DFT-PBEsol gives FeSi2 in P4/mmm (-1.6% biaxial strain in the (001) plane) (remark: without LO-TO splitting) a highest zone-center phonon of 554 cm-1.
DFT-PBEsol predicts that WVGe2Si2 in Amm2, no. 38 has a lowest optical phonon at the zone centre (negative if imaginary) of 137.4 cm⁻¹, an electron-phonon coupling constant λ of 0.194 and an electrons' mean free path at 300 K of 11.28 nm.